H-terminated Si(001)-(2×1) under −1.5% biaxial strain, reaction GeH4(g) + H* → GeH3* + H2(g) (exchange with a surface group; the molecule's Ge atom gives one of its own H atoms to the leaving group, and takes the surface's) at a surface Si atom, 2.29 nm² surface cell / RPBE//r2SCAN+rVV10 (remark: not checked against measurements) / adsorption energy prior to reaction, negative for binding: 0.18 eV / overall reaction energy, from separated reactants to separated products: -0.08 eV / product-complex energy relative to the separated reactants (products adsorbed, not yet desorbed): -0.09 eV / desorption energy of the volatile product: 0.00 eV
(101) surface of α-cristobalite SiO2 bearing 2.4 trimethylsiloxy and 2.4 OH groups per nm², etch step (*O)Si(CH3)3 + HF(g) → (*O)SiF(CH3)2 + CH4(g) (HF replacing CH3), 1.63 nm² surface cell / HSE06-D3(BJ)//r2SCAN+rVV10 (remark: not checked against measurements) / pre-reaction adsorption energy, negative for a bound state: -0.34 eV / net reaction energy including product desorption, relative to the separated reactants: -1.63 eV / energy of reaction at the most favorable site found, from isolated reactants to desorbed products: -1.88 eV / final-state energy before desorption, relative to the separated reactants: -1.83 eV